Simulation summary

Calculations on Mg1 Rh2 Zn1 [Fm-3m] with DFT (r2SCAN) yield a plasma frequency of 7.09 eV, a √⟨v_F²⟩ of 7.56 ×10⁵ m/s and a figure of merit ρ0λ of 7.50 ×10⁻¹⁶ Ω m².

With DFT (r2SCAN), we obtain for Hf1 Mg1 Y2 [P4/mmm] a bulk elastic modulus of 50 GPa.

With r²SCAN+U shifted to the HSE06 gap, we obtain for Fe2 Mg1 O5 [Cmcm] a calculated onset energy in excess of the band gap Eg of 0.20 eV, a threshold energy for direct absorption of 10 per micrometer of 1.57 eV, an α_dir(589 nm) of 9.8 per μm and a limiting efficiency of a 0.5-micrometre-thick solar cell based on the direct absorption spectrum of 27.0 %.

With DFT (r2SCAN), we obtain for O7 Pd2 V2 [C2/c] a Bader volume averaged over Pd sites of 19.7 Å^3, a Bader volume averaged over V sites of 7.8 Å^3 and a Bader volume averaged over O sites of 15.9 Å^3.

Calculations on Ca1 F6 Sn1 Zn1 [P312] with DFT (r2SCAN) yield an electron density-of-states effective mass of 0.70 m0, a CB effective density of states at 300 K of 1.5e+19 cm^-3, an energy separation between the two lowest conduction bands of 1.73 eV, an effective hole mass of 1.4 m0, a hole DOS mass mdh of 2.1 m0 and a valence-band effective DOS at 300 K of 7.5e+19 cm^-3.

Calculations on As1 Sb1 Se3 [Pnma] with r²SCAN+rVV10 shifted to the HSE06 gap yield a n∞ of 4.29, an ε∞ of 18.4, a refractive index n (λ = 589 nm) of 5.70, an optical birefringence (λ → ∞) of 0.457, a Δn at 589 nm of 1.742 and a threshold energy for direct absorption of 1 per micrometer of 1.14 eV.

With r²SCAN shifted to the HSE06 gap, we obtain for O6 Pb2 Sb1 Sc1 [C2/c] a n∞ of 2.28, an ε∞ of 5.21, a refractive index n (λ = 589 nm) of 2.36, an optical birefringence (λ → ∞) of 0.009, a Δn at 589 nm of 0.010 and a reciprocal dispersive power of 23.

Calculations on Cr1 O6 Pa1 Ra2 [Fm-3m] with r²SCAN+U yield a net magnetization of 0.00 Bohr magnetons per atom.

Calculations on Al1 Ca1 [I4/mmm] with DFT (r2SCAN) yield an interband imaginary permittivity ε″ at 3 eV of 8.0 and an interband imaginary permittivity ε″ at 5 eV of 4.6.

Calculations on reedmergnerite (NaSi3BO8) with r²SCAN + SOC yield a band gap Eg including spin-orbit coupling (r2SCAN) of 6.00 eV.

With DFT (r2SCAN), we obtain for Pt5 Sc6 [Immm] a Bader volume averaged over Sc sites of 10.9 Å^3 and a Bader volume averaged over Pt sites of 28.3 Å^3.

With r²SCAN+rVV10, we obtain for Y4AsTe2Se [P2/m] a volume-specific absorption cross-section σ_abs/V of a small sphere in H₂O (400–700 nm) of 19 μm²/μm³ and a volume-specific absorption cross-section σ_abs/V of a small sphere in H₂O (700–1350 nm) of 15 μm²/μm³.

With r²SCAN+U, we obtain for Ca1 F6 In1 Mo1 [P-31c] a Vzz(F) of 6.91 ×10²¹ V/m² and an asymmetry parameter η of the F EFG tensor of 0.36.

Calculations on Ba3 Ce2 Cl2 O5 [I4/mmm] with r²SCAN+U shifted to the HSE06 gap yield a calculated onset energy in excess of the band gap Eg of 0.99 eV, a threshold energy for direct absorption of 10 per micrometer of 6.07 eV, an α_dir(589 nm) of 0.12 per μm and a limiting efficiency of a 0.5-micrometre-thick solar cell based on the direct absorption spectrum of 8.6 %.

With r²SCAN+rVV10, we obtain for Cl3 Mg1 Tl1 [Pnma] a Vzz(Tl) of -5.49 ×10²¹ V/m², an asymmetry parameter η of the Tl EFG tensor of 0.14, a Vzz(Mg) of 0.51 ×10²¹ V/m², an asymmetry parameter η of the Mg EFG tensor of 0.99, an abs(CQ) for Mg of 2.46 MHz and a highest zero-field quadrupole resonance frequency of the Mg nuclei of 0.653 MHz.

Calculations on LiMnBr4 [P-1] with r²SCAN+U+rVV10 yield an enthalpy of formation of -1.17 eV/atom.